Simulation summary

We ran GFN1-xTB (tight binding) on Si7C in Pmm2, no. 25 (-0.8% uniaxial strain along [100]) and found that its average volume per atom is 18.7 A^3/atom. We ran HSE06 on Ti3SiC in Pm-3m, no. 221 and found that its average volume per atom is 13.7 A^3/atom. When RhIrBaO6 in P312, no. 149 (-1% uniaxial strain along [0001]) is calculated with HISS+SOC, the average volume per atom is 14.6 A^3/atom. When AlAsSiSe in P3m1, no. 156 (-1% uniaxial strain along [11-20]) is calculated with rVV10, the average volume per atom is 24.5 A^3/atom. We ran HSE06 on Ru2MgCa2 in Immm, no. 71 and found that its average volume per atom is 21.9 A^3/atom. When CdRh3Ca2 in R-3m, no. 166 is calculated with r²SCAN+D3(BJ), the average volume per atom is 18.6 A^3/atom. When Au5Pt3 in R-3m, no. 166 is calculated with PET-OMAD-S (machine-learned potential), the average volume per atom is 16.1 A^3/atom. We ran r2SCAN on HfZrPb4 in P-1 and found that its average volume per atom is 25.2 A^3/atom.